Simulation summary

## MgZnMn4S8 (space group C2/m)
r²SCAN results
average QTAIM charge of Mg: 1.70 e
average QTAIM charge of Zn: 1.04 e
average QTAIM charge of Mn: 1.33 e
average QTAIM charge of S: -1.01 e

## Ba2Bi2Se5 (space group Ima2)
r²SCAN+rVV10 results
average QTAIM charge of Ba: 1.48 e
average QTAIM charge of Bi: 1.09 e
average QTAIM charge of Se: -1.02 e

## Ca₆N₃IF₂ (space group #164)
r²SCAN results
average QTAIM charge of Ca: 1.45 e
average QTAIM charge of N: -2.02 e
average QTAIM charge of I: -0.81 e
average QTAIM charge of F: -0.91 e

## AgVO₃ (space group #11)
r²SCAN results
average QTAIM charge of Ag: 0.78 e
average QTAIM charge of V: 2.27 e
average QTAIM charge of O: -1.02 e

## Ta4GaC3 (space group P63/mmc)
r²SCAN results
average QTAIM charge of Ta: 1.66 e
average QTAIM charge of Ga: -0.67 e
average QTAIM charge of C: -2.00 e

## Sr2LaInSe5 (space group Cmc21)
r²SCAN+rVV10 results
average QTAIM charge of Sr: 1.54 e
average QTAIM charge of La: 1.81 e
average QTAIM charge of In: 1.09 e
average QTAIM charge of Se: -1.20 e

## RbAgCeCl₆ (space group #163)
r²SCAN+rVV10 results
average QTAIM charge of Rb: 0.89 e
average QTAIM charge of Ag: 0.66 e
average QTAIM charge of Ce: 2.22 e
average QTAIM charge of Cl: -0.63 e

## NaRa₄CuO₄(CO₃)₂ (space group #121)
r²SCAN results
average QTAIM charge of Na: 0.88 e
average QTAIM charge of Ra: 1.63 e
average QTAIM charge of Cu: 1.15 e
average QTAIM charge of C: 2.33 e
average QTAIM charge of O: -1.32 e

## HfCrSi (space group #189)
r²SCAN results
average QTAIM charge of Hf: 1.43 e
average QTAIM charge of Cr: 0.21 e
average QTAIM charge of Si: -1.65 e

## LaYIr₂B₂N₂ (space group #99)
r²SCAN results
average QTAIM charge of La: 1.80 e
average QTAIM charge of Y: 1.97 e
average QTAIM charge of Ir: -0.71 e
average QTAIM charge of B: 0.85 e
average QTAIM charge of N: -2.03 e

## Ca₂NiSbO₆ (space group #2)
r²SCAN+U results
average QTAIM charge of Ca: 1.61 e
average QTAIM charge of Ni: 1.51 e
average QTAIM charge of Sb: 3.02 e
average QTAIM charge of O: -1.29 e

## BaAu₄Ge₂ (space group #12)
r²SCAN results
average QTAIM charge of Ba: 1.38 e
average QTAIM charge of Au: -0.45 e
average QTAIM charge of Ge: 0.20 e

## Nb12PdGa3 (space group Pmmm)
r²SCAN results
average QTAIM charge of Nb: 0.35 e
average QTAIM charge of Pd: -1.53 e
average QTAIM charge of Ga: -0.90 e

## Hf3Zr3Al2 (space group R32)
r²SCAN results
average QTAIM charge of Hf: 0.31 e
average QTAIM charge of Zr: 0.57 e
average QTAIM charge of Al: -1.32 e

## ZnIn₆Sb₂ (space group #189)
r²SCAN+rVV10 results
average QTAIM charge of Zn: -0.25 e
average QTAIM charge of In: 0.23 e
average QTAIM charge of Sb: -0.57 e

## NaGa₅I₆ (space group #12)
r²SCAN+rVV10 results
average QTAIM charge of Na: 0.86 e
average QTAIM charge of Ga: 0.55 e
average QTAIM charge of I: -0.60 e